When Al5As2Sb3 in R-3m (+2% uniaxial strain along [0001]) is calculated with DFT (PBEsol), the DOS near EF (about ±0.2 eV) is 0.380 states/eV per atom, the energy relative to the unstrained structure is 2.042 meV atom⁻¹ and the tension-positive uniaxial stress is 1.596 GPa.
We ran HSE12s+SOC on LaNi in P63/mmc and found that its mean atomic volume is 23 A^3/atom.
We ran PBEsol+SOC on Pd₉NiAg₂ in P4/mmm (biaxially strained by -3% in the (001) plane) and found that its DOS near EF (about ±0.4 eV) is 1.254 states/eV per atom and its max. abs. orbital moment on a single atom is 0.082 Bohr magnetons.
We ran SCAN on ordered ZnS₀.₅Se₀.₅ in Cm (Cm ordering, 44% unlike pairs) and found that its theoretical energy gap is 2.0 eV.
We ran r2SCAN meta-GGA on potassium bicarbonate in P1̄ and found that its effective mass of electrons is 0.79 m_e.
When niobium disulfide in P4₂/mnm is calculated with PET-OMAD-S (machine-learned potential), the mean atomic volume is 20 A^3/atom.
When ZnPbHg4S2Se4 in Cm is calculated with PET-OMat-S (machine-learned potential), the ΔHf is -0.3 eV atom⁻¹.
When Rb2NaFeBr6 in Immm (spins 120° spiral) is calculated with DFT (PBEsol), the mean nearest-neighbour (NN) spacing is 2.808 Å.
When HfSnSe₄ in Imm2 is calculated with r2SCAN+rVV10, the ρ is 6.475 g/cm^3, the mean nearest-neighbour (NN) spacing is 2.586 Å, the cell parameter a is 3.769 Å, the lattice parameter b is 5.588 Å, the c-axis length is 14.93 Å and the ⟨dNN⟩ (Hf site, 8-fold coordination) is 2.778 Å.
When ordered Ca₃Mo₀.₅W₀.₅O₆ in R3̄ (+3% strain applied along the [112̄0] axis) is calculated with r2SCAN0, the theoretical Eg^dir is 5.110 eV.
When MgTiH₆ in R3̄ is calculated with DFT (PBEsol), the ρ is 2.010 g/cm^3, the mean nearest-neighbour (NN) spacing is 1.818 Å, the cell parameter a is 3.928 Å, the c-axis length is 14.51 Å and the ⟨dNN⟩ (H site, 2-fold coordination) is 1.855 Å.
When Pb₃ZnSSe₃ in Amm2 (at a pressure of 1.5 GPa) is calculated with GW (G0W0 from HSE06), the theoretical energy gap is 0.8 eV.